Simulation summary

Formula & Space group & System & Theory & Remark & Result \\
\hline
α-VIr & - & uniaxial [100] strain of -0.5% & DFT-r2SCAN & - & longest distance from Ir to its first shell of neighbours 2.926 Å; mean transverse strain 0.171 % \\
Zr$_{2}$CoIr$_{3}$In$_{2}$ & No. 21 & (010) plane strained biaxially by +1% & DFT-r2SCAN & - & longest distance from Ir to its first shell of neighbours 3.083 Å; strain normal to the (010) plane -1.109 % \\
Ir5RhSi4 & C2/m & +2.4% biaxial strain in the (001) plane & DFT-r2SCAN & - & longest distance from Ir to its first shell of neighbours 3.003 Å; strain normal to the (001) plane -1.249 % \\
TaVIr2O8 & Immm & -1% biaxial strain in the (001) plane & DFT-r2SCAN & - & longest distance from Ir to its first shell of neighbours 1.996 Å; strain normal to the (001) plane 0.408 % \\
YRuIr & Imma & -3% biaxial strain in the (001) plane & DFT-r2SCAN & - & longest distance from Ir to its first shell of neighbours 2.691 Å; strain normal to the (001) plane 4.229 % \\
B19 WIr & Pmma & +0.75% biaxial strain in the (100) plane & DFT-r2SCAN & - & longest distance from Ir to its first shell of neighbours 2.826 Å; strain normal to the (100) plane -0.471 % \\
IrN2 & P21/c & +1.2% uniaxial strain along [010] & DFT-HSE06 & - & longest distance from Ir to its first shell of neighbours 2.129 Å; mean transverse strain -0.139 % \\
Ir$_{5}$Pt & No. 65 & (001) plane strained biaxially by -1% & DFT-r2SCAN & - & longest distance from Ir to its first shell of neighbours 2.760 Å; strain normal to the (001) plane 0.845 % \\
AuCd-type MoIr & - & uniaxial [001] strain of -2% & DFT-r2SCAN & - & longest distance from Ir to its first shell of neighbours 2.776 Å; mean transverse strain 0.487 % \\
VMnIrNi & No. 47 & - & DFT-r2SCAN & doubtful & longest distance from Ir to its first shell of neighbours 2.645 Å \\
IrAl5 & Pmmm & +0.8% biaxial strain in the (010) plane & DFT-r2SCAN & - & longest distance from Ir to its first shell of neighbours 2.884 Å; strain normal to the (010) plane -0.720 % \\
Sc$_{6}$NiRu$_{2}$Ir$_{3}$ & No. 12 & uniaxial [010] strain of +1% & DFT-r2SCAN & - & longest distance from Ir to its first shell of neighbours 2.775 Å; mean transverse strain -0.272 % \\
Ti$_{3}$CoIr$_{2}$Al$_{6}$ & No. 65 & under an applied pressure of 20 GPa & DFT-r2SCAN & - & longest distance from Ir to its first shell of neighbours 2.825 Å; change in volume -9.905 % \\